Compound	Method	Remark	Standard deviation over samples of the long-range migration barrier from the deepest site (charge +1) [eV]
H interstitial in amorphous In-Sn-Zn-O (In:Sn:Zn = 1:1:1)	HSE06	a learned potential made the glass; the activation energy is too high, to judge by measurements on In-Ga-Zn oxides	0.20
H interstitial in amorphous In-W-Zn-O (In:W:Zn = 3:1:2)	DD-PBE0	a learned potential made the glass; the activation energy is too high, to judge by measurements on In-Ga-Zn oxides	0.17
interstitial H in amorphous In-Ga-Zn oxide (In:Ga:Zn = 2:1:1)	HSE06 (relaxed in HSE06)	a learned potential made the glass; the activation energy is too high, to judge by measurements	0.18
H interstitial in amorphous In-Ga-Zn-O (In:Ga:Zn = 4:1:1)	HSE06 (relaxed in HSE06)	a learned potential made the glass; the activation energy is too high, to judge by measurements	0.25
interstitial H in amorphous In-Ga-Sn oxide (In:Ga:Sn = 4:1:1)	r2SCAN	a learned potential made the glass; the activation energy is too high, to judge by measurements on In-Ga-Zn oxides	0.11
interstitial H in amorphous Ga-Zn oxide (Ga:Zn = 1:5)	r2SCAN	a learned potential made the glass; the activation energy is too high, to judge by measurements	0.22